We ran r²SCAN on the 193Ir Mössbauer spectrum of BaLaIrO6 [P312] and found that its quadrupole splitting (QS) at the Ir site is 0.68 mm/s, its main component Vzz of the EFG tensor at Ir is 4.44 ×10²¹ V/m² and its iridium electric field gradient (EFG) asymmetry parameter is 0.00.
We ran r²SCAN on recoil-free γ-ray resonance absorption by iridium-193 in YIr2CuB [P4/mmm, tetragonal] and found that its quadrupole splitting (QS) at the Ir site is 4.02 mm/s, its main component Vzz of the EFG tensor at Ir is 23.7 ×10²¹ V/m² and its iridium electric field gradient (EFG) asymmetry parameter is 0.79.
We ran r²SCAN on recoil-free γ-ray resonance absorption by iridium-193 in CaIrInGa [C2/m, monoclinic] and found that its quadrupole splitting (QS) at the Ir site is -1.55 mm/s, its main component Vzz of the EFG tensor at Ir is -9.20 ×10²¹ V/m² and its iridium electric field gradient (EFG) asymmetry parameter is 0.76.
When the 197Au Mössbauer spectrum of Mg5AuZn4 [P4/mmm] is calculated with r²SCAN, the quadrupole splitting (QS) at the Au site is -0.28 mm/s, the main component Vzz of the EFG tensor at Au is -2.68 ×10²¹ V/m² and the gold electric field gradient (EFG) asymmetry parameter is 0.00.
When the 197Au Mössbauer spectrum of Sc3RuAu2 [P4/mmm] is calculated with r²SCAN, the quadrupole splitting (QS) at the Au site is -0.84 mm/s, the main component Vzz of the EFG tensor at Au is -7.95 ×10²¹ V/m² and the gold electric field gradient (EFG) asymmetry parameter is 0.00.
We ran r²SCAN on recoil-free γ-ray resonance absorption by gold-197 in BaAu2Ga [Pmmn, orthorhombic] and found that its quadrupole splitting (QS) at the Au site is 2.47 mm/s, its main component Vzz of the EFG tensor at Au is 23.2 ×10²¹ V/m² and its gold electric field gradient (EFG) asymmetry parameter is 0.21.
When recoil-free γ-ray resonance absorption by iridium-193 in Sr3Ir4Si4 [I-43m, cubic] is calculated with r²SCAN, the quadrupole splitting (QS) at the Ir site is -0.85 mm/s, the main component Vzz of the EFG tensor at Ir is -5.51 ×10²¹ V/m² and the iridium electric field gradient (EFG) asymmetry parameter is 0.00.
When recoil-free γ-ray resonance absorption by gold-197 in Sc4Pd3Au [R-3m, rhombohedral] is calculated with r²SCAN, the quadrupole splitting (QS) at the Au site is 0.10 mm/s, the main component Vzz of the EFG tensor at Au is 0.97 ×10²¹ V/m² and the gold electric field gradient (EFG) asymmetry parameter is 0.00.
We ran r²SCAN on recoil-free γ-ray resonance absorption by iridium-193 in V4IrGaC2 [P-6m2, hexagonal] and found that its quadrupole splitting (QS) at the Ir site is -2.76 mm/s, its main component Vzz of the EFG tensor at Ir is -17.9 ×10²¹ V/m² and its iridium electric field gradient (EFG) asymmetry parameter is 0.00.
We ran r²SCAN on the 193Ir Mössbauer spectrum of SrIrGa6 [P4/mmm] and found that its quadrupole splitting (QS) at the Ir site is 0.58 mm/s, its main component Vzz of the EFG tensor at Ir is 3.73 ×10²¹ V/m² and its iridium electric field gradient (EFG) asymmetry parameter is 0.00.
When recoil-free γ-ray resonance absorption by iridium-193 in CsNiIrBr6 [P312, trigonal] is calculated with r²SCAN+rVV10, the quadrupole splitting (QS) at the Ir site is 0.34 mm/s, the main component Vzz of the EFG tensor at Ir is 2.21 ×10²¹ V/m² and the iridium electric field gradient (EFG) asymmetry parameter is 0.00.
When the 197Au Mössbauer spectrum of LaRhAuSn2 [P4/nmm] is calculated with r²SCAN, the quadrupole splitting (QS) at the Au site is -1.12 mm/s, the main component Vzz of the EFG tensor at Au is -10.6 ×10²¹ V/m² and the gold electric field gradient (EFG) asymmetry parameter is 0.00.
We ran r²SCAN on recoil-free γ-ray resonance absorption by iridium-193 in Rh6IrPt5 [Immm, orthorhombic] and found that its quadrupole splitting (QS) at the Ir site is 0.14 mm/s.
We ran r²SCAN on recoil-free γ-ray resonance absorption by gold-197 in CaCu2Au4 [I4/mmm, tetragonal] and found that its quadrupole splitting (QS) at the Au site is 2.08 mm/s, its main component Vzz of the EFG tensor at Au is 19.4 ×10²¹ V/m² and its gold electric field gradient (EFG) asymmetry parameter is 0.24.
We ran r²SCAN on recoil-free γ-ray resonance absorption by iridium-193 in RbIrF6 [R-3m, rhombohedral] and found that its quadrupole splitting (QS) at the Ir site is -7.73 mm/s, its main component Vzz of the EFG tensor at Ir is -50.1 ×10²¹ V/m² and its iridium electric field gradient (EFG) asymmetry parameter is 0.00.
We ran r²SCAN on recoil-free γ-ray resonance absorption by iridium-193 in Tb4MgIr [F-43m, cubic] and found that its quadrupole splitting (QS) at the Ir site is 4.38 mm/s, its main component Vzz of the EFG tensor at Ir is 28.4 ×10²¹ V/m² and its iridium electric field gradient (EFG) asymmetry parameter is 0.00.
When recoil-free γ-ray resonance absorption by iridium-193 in Ca2IrAl3 [R-3m, rhombohedral] is calculated with r²SCAN, the quadrupole splitting (QS) at the Ir site is -0.14 mm/s, the main component Vzz of the EFG tensor at Ir is -0.92 ×10²¹ V/m² and the iridium electric field gradient (EFG) asymmetry parameter is 0.00.
We ran r²SCAN on the 193Ir Mössbauer spectrum of SrRu2IrGa4 [R-3m] and found that its quadrupole splitting (QS) at the Ir site is -0.77 mm/s, its main component Vzz of the EFG tensor at Ir is -5.01 ×10²¹ V/m² and its iridium electric field gradient (EFG) asymmetry parameter is 0.00.
When recoil-free γ-ray resonance absorption by gold-197 in CoAuSe2 [P21/m, monoclinic] is calculated with r²SCAN, the quadrupole splitting (QS) at the Au site is -4.22 mm/s, the main component Vzz of the EFG tensor at Au is -39.8 ×10²¹ V/m² and the gold electric field gradient (EFG) asymmetry parameter is 0.02.
We ran r²SCAN on recoil-free γ-ray resonance absorption by iridium-193 in SrIr2SiAs [I4mm, tetragonal] and found that its quadrupole splitting (QS) at the Ir site is 0.92 mm/s, its main component Vzz of the EFG tensor at Ir is 5.92 ×10²¹ V/m² and its iridium electric field gradient (EFG) asymmetry parameter is 0.17.
We ran r²SCAN on recoil-free γ-ray resonance absorption by iridium-193 in CaMg8Ir4 [I4/mmm, tetragonal] and found that its quadrupole splitting (QS) at the Ir site is -6.81 mm/s, its main component Vzz of the EFG tensor at Ir is -44.1 ×10²¹ V/m² and its iridium electric field gradient (EFG) asymmetry parameter is 0.09.
We ran r²SCAN on the 197Au Mössbauer spectrum of Y2Au6Al3 [R-3c] and found that its quadrupole splitting (QS) at the Au site is 1.14 mm/s, its main component Vzz of the EFG tensor at Au is 9.87 ×10²¹ V/m² and its gold electric field gradient (EFG) asymmetry parameter is 0.73.
We ran r²SCAN on recoil-free γ-ray resonance absorption by iridium-193 in IrPd3Sn4 [Pm, monoclinic] and found that its quadrupole splitting (QS) at the Ir site is -1.18 mm/s, its main component Vzz of the EFG tensor at Ir is -6.79 ×10²¹ V/m² and its iridium electric field gradient (EFG) asymmetry parameter is 0.90.
When recoil-free γ-ray resonance absorption by gold-197 in Au2ZnGa [P4/mmm, tetragonal] is calculated with r²SCAN, the quadrupole splitting (QS) at the Au site is -1.73 mm/s, the main component Vzz of the EFG tensor at Au is -16.4 ×10²¹ V/m² and the gold electric field gradient (EFG) asymmetry parameter is 0.00.
When recoil-free γ-ray resonance absorption by iridium-193 in Ir3Ga2S2 [R-3m, rhombohedral] is calculated with r²SCAN, the quadrupole splitting (QS) at the Ir site is 0.55 mm/s, the main component Vzz of the EFG tensor at Ir is 3.16 ×10²¹ V/m² and the iridium electric field gradient (EFG) asymmetry parameter is 0.92.
We ran r²SCAN on recoil-free γ-ray resonance absorption by iridium-193 in Cs3K2IrO6 [C2/m, monoclinic] and found that its quadrupole splitting (QS) at the Ir site is -1.72 mm/s, its main component Vzz of the EFG tensor at Ir is -10.8 ×10²¹ V/m² and its iridium electric field gradient (EFG) asymmetry parameter is 0.46.
We ran r²SCAN on recoil-free γ-ray resonance absorption by iridium-193 in Sr2Rh2Ir [Immm, orthorhombic] and found that its quadrupole splitting (QS) at the Ir site is 2.86 mm/s, its main component Vzz of the EFG tensor at Ir is 17.9 ×10²¹ V/m² and its iridium electric field gradient (EFG) asymmetry parameter is 0.49.
When recoil-free γ-ray resonance absorption by gold-197 in VAuGa [C2/m, monoclinic] is calculated with r²SCAN, the quadrupole splitting (QS) at the Au site is -2.23 mm/s, the main component Vzz of the EFG tensor at Au is -20.4 ×10²¹ V/m² and the gold electric field gradient (EFG) asymmetry parameter is 0.41.
We ran r²SCAN on recoil-free γ-ray resonance absorption by gold-197 in YAu3Zn3 [R-3, rhombohedral] and found that its quadrupole splitting (QS) at the Au site is 1.72 mm/s, its main component Vzz of the EFG tensor at Au is 16.2 ×10²¹ V/m² and its gold electric field gradient (EFG) asymmetry parameter is 0.04.
When recoil-free γ-ray resonance absorption by iridium-193 in NbFeIrGa [F-43m, cubic] is calculated with r²SCAN, the quadrupole splitting (QS) at the Ir site is -0.24 mm/s, the main component Vzz of the EFG tensor at Ir is -1.53 ×10²¹ V/m² and the iridium electric field gradient (EFG) asymmetry parameter is 0.00.
We ran r²SCAN+rVV10 on recoil-free γ-ray resonance absorption by iridium-193 in La6IrP2Se3 [C2/m, monoclinic] and found that its quadrupole splitting (QS) at the Ir site is 3.36 mm/s, its main component Vzz of the EFG tensor at Ir is 21.1 ×10²¹ V/m² and its iridium electric field gradient (EFG) asymmetry parameter is 0.45.
When recoil-free γ-ray resonance absorption by gold-197 in AuSb3Se3 [P21/m, monoclinic] is calculated with r²SCAN+rVV10, the quadrupole splitting (QS) at the Au site is -1.11 mm/s, the main component Vzz of the EFG tensor at Au is -10.1 ×10²¹ V/m² and the gold electric field gradient (EFG) asymmetry parameter is 0.47.